Calculated properties

Compound  Case  Functional  Remark  Minimum W–W bond length [Å]  Upper end of the W–W bond-length range [Å]  W(surface)-Cl(adsorbate) bond distance [Å]
bare W(110)  surface W atom (bonded to 10 W, and to Cl of the adsorbate; level with the adsorbate-free surface's top heavy atom; one of 6 alike) beside the adsorbed product of the step TiCl3* → TiCl2* + Cl* (earlier: TiCl4 dissociates at its bond to Cl), coverage 0.88 per nm²  r2SCAN+rVV10  the product may have lower forms  2.68  3.18  2.59